unbroken Ge-O bond near the HfO2-on-Ge(001) interface, 0.0 Å into the Ge from interface 1, the upper (001) face of Ge against HfO2, total charge 0, reaction: Ge-O + H2 → Ge-H + H-O by HSE06 (remark: one path at one site in one model; the bonds that change differ from those named; an end point may not be fully relaxed; the path dips below its end; not checked against measurements) → ΔEFS vs. neutral site + H2(g) 0.24 eV
an O vacancy near the interface of amorphous Y2O3 on amorphous SiO2, 1.3 Å into the amorphous Y2O3 from interface 1, total charge 0, reaction: among the atoms of the O vacancy + H2, a step that breaks Y-O, Y-H, Y-O and Y-H and forms Y-H, Y-O, Y-H and Y-H by r2SCAN+rVV10 (remark: one path at one site in one model; an end point may not be fully relaxed; the path dips below its end; not checked against measurements) → ΔEFS vs. neutral site + H2(g) -1.91 eV
an O vacancy near the interface of amorphous Hf0.5Zr0.5O2 on amorphous SiO2, 5.4 Å into the amorphous SiO2 from interface 1, total charge 0, reaction: Si-Si + H2 → Si-H + H-Si by HISS (remark: one path at one site in one model; the products have a lower arrangement; not checked against measurements) → ΔEFS vs. neutral site + H2(g) 1.61 eV
an O vacancy near the interface of HfO2 on Si(001), 2.7 Å into the amorphous HfO2 from interface 1, the upper (001) face of Si against HfO2, total charge 0, reaction: the O vacancy + H2 → 2 H on its cations by HSE06 (remark: one path at one site in one model; the H2 is bound to the site; not checked against measurements) → ΔEFS vs. neutral site + H2(g) -1.41 eV
an O vacancy near the interface of amorphous HfO2 on monolayer WSe2, 6.3 Å into the amorphous HfO2 from interface 1, total charge 0, reaction: among the atoms of the O vacancy + H2, a step that breaks Hf-O, Hf-O, Hf-O and Hf-H and forms Hf-H and Hf-O by HSE06+D3(BJ) (remark: one path at one site in one model; not checked against measurements) → ΔEFS vs. neutral site + H2(g) -1.39 eV